First-principles data

In4GaPAs4 (I4mm), +0.75% biaxial strain in the (001) plane
functional: PET-OMat-S (machine-learned potential)
volume: 22.9 Å³ per atom

ordered Hf0.5Zr0.5Se2 (P-4m2)
functional: PET-OMAD-S (machine-learned potential)
lowest optical phonon at the zone centre (negative if imaginary): -49.28 cm⁻¹

tantalum niobium vanadium carbide (Ta2Nb2VC5) (Imm2)
functional: PET-OMat-S (machine-learned potential)
remark: without LO-TO splitting
top optical phonon: 665 cm⁻¹

thallium(I) oxide, two-dimensional crystal, +3% biaxial strain in its plane
functional: PBE+SOC
energy relative to the unstrained cell: 7.969 meV/atom
mean in-plane stress, positive in tension: 1.038 N/m

beta-cadmium indium selenide (I-4)
functional: HSE06@PBE
calculated smallest direct gap: 1.725 eV
measured: smallest direct gap = 1.49 eV (β, absorption edge)

intermetallic Co2CuAl2 (R3m), on the lattice of Ag2CuAl2
functional: GGA-PBEsol
density of states within about 0.2 eV of the Fermi level: 0.869 states/eV per atom
spin polarisation near the Fermi level: -53.03 %
largest spin moment on one atom: 1.868 μB
Drude plasma energy (mean over directions): 5.606 eV
Drude plasma energy (in the basal plane): 5.671 eV
Drude plasma energy (along c): 5.473 eV

gallium nitride, two-dimensional crystal
functional: r²SCAN
mean distance to the nearest neighbour: 1.841 Å
height between the outermost atoms: 0.000 Å
lattice constant a: 3.188 Å
mean distance from the Ga site to its 3 nearest neighbours: 1.841 Å

In4PAs2Sb (R3m), +2% biaxial strain in the (0001) plane
functional: GFN1-xTB (tight binding)
energy relative to the unstrained cell: 5.674 meV/atom
mean in-plane stress, positive in tension: 1.565 GPa